r²SCAN gives Ba2PdCu3 (P6/mmm) a bulk modulus B0 of 48 GPa.

r²SCAN predicts that the La-Tl compound LaTl (P4/mmm, #123) (remark: the magnetic order is undecided) has a largest site-resolved magnetic moment of 0.16 μB, a magnetization of 0.00 T, an absolute DOS spin polarization at EF of 0.0 % and an energy of the lowest non-ferromagnetic order relative to the ferromagnetic state of -1 meV per magnetic atom.